First-principles data

compound; space group; case; method; remark; formation energy [eV]
Mg3AuAg2; P-3m1, trigonal; neutral Ag-on-Au antisite defect, 36-atom cell, from the pure elements; MS-B86bl; doubtful: it includes the strain energy of another functional's geometry; 0.84
WMoRuIr; Pmmm; neutral Ir vacancy, 32-atom cell, from the pure elements; SG4; doubtful: it includes the strain energy of another functional's geometry; 4.16
Ba2MgAg7; P-4m2, tetragonal; neutral Mg-on-Ag antisite defect (site 5 of 5), 30-atom cell, from the pure elements; r2SCAN; -; 0.31
NaTi5Se8; C2/m, monoclinic; neutral Se vacancy (site 3 of 4), 28-atom cell, from the pure elements; r2SCAN; -; 3.54